With r²SCAN, we obtain for α-MoSi₂ (biaxial ε∥ = -0.75%, (110) plane) a density of states within about 0.2 eV of the Fermi energy of 0.070 states/eV per atom.
With LDA, we obtain for Pd a density of states within about 0.2 eV of the Fermi energy of 2.071 states/eV per atom and an average Fermi velocity of 3.081 10⁵ m/s.
Calculations on monoclinic LaVS₄ (space group No. 10) (in the LaVSe₄ lattice) with PBE+D3(BJ) yield a density of states within about 0.2 eV of the Fermi energy of 0.636 states/eV per atom, a near-EF spin polarization of 93.07 % and a maximum spin magnetic moment on a single atom of 1.781 Bohr magnetons.
Calculations on ThBi (space group Pm-3m) with r2SCAN+D3(BJ)-ATM yield a density of states within about 0.2 eV of the Fermi energy of 0.990 states/eV per atom and an average Fermi velocity of 4.059 10⁵ m/s.